Substitutional P on the Ge site (P$_\text{Ge}$) in Ca$_{4}$SiGe [P4/mmm] (on 1 of 4 sublattice sites) was studied in PBE, where its theoretical widest DOS gap near the Fermi level E$_{F}$ equals 0.725 eV and its theoretical E$_{LUMO}$ − E$_{HOMO}$ equals 0.000 eV.
beta-Mg$_{2}$Si was studied in HSE06, where its theoretical widest DOS gap near the Fermi level E$_{F}$ equals 0.575 eV and its theoretical E$_{LUMO}$ − E$_{HOMO}$ equals 0.575 eV. In the lab, it shows a band gap of 0.77 eV (antifluorite, 0 K, indirect).
The (111) surface of Ru [Fm-3m] (10.9 Å film) was studied in PBEsol, where its work function Φ equals 5.06 eV. When Ru (hcp, P63/mmc) is measured, the work function is 4.52 eV (photoelectric).
Within PBEsol, Au$_{2}$SbAsO$_{8}$ [C2] is found to have a hole effective mass (harmonic mean over directions) of 2.175 m_0.
Substitutional Nb on the Ta site (Nb$_\text{Ta}$) (3-fold site) in TaVH [Cm] (25% Nb-doped) was studied in PBEsol, where its electronic density of states near the Fermi level (within about 0.4 eV) equals 0.623 states/eV per atom.
LaBi$_{2}$ [Cmce] was studied in PBEsol, where its unit-cell edge length a equals 6.564 Å, its unit-cell parameter b equals 6.439 Å and its c equals 18.09 Å.
Within PET-OMat-S (machine-learned potential), neutral antisite Be on the Zn sublattice (Be$_\text{Zn}$) in BeZnSe$_{2}$ [P3m1] (relative to the pure elements, supercell of 36 atoms) is found to have a formation enthalpy of -0.28 eV.
A neutral interstitial Li atom (Li$_\text{i}$) in Zr$_{3}$HfO$_{8}$ [Amm2] (simulation box of 24 atoms) was studied in PBE, where its theoretical widest DOS gap near the Fermi level E$_{F}$ equals 3.617 eV and its theoretical E$_{LUMO}$ − E$_{HOMO}$ equals 0.000 eV.